| compound | symmetry | case | theory | result |
|---|---|---|---|---|
| HfVBr6 | P-31m, trigonal | parallel spin alignment | r2SCAN+D3(BJ) | magnetic moment per atom 0.38 μ_B/atom |
| In4Al2NP5 | Pm | - | PBEsol | volume 21.8 Å^3/atom |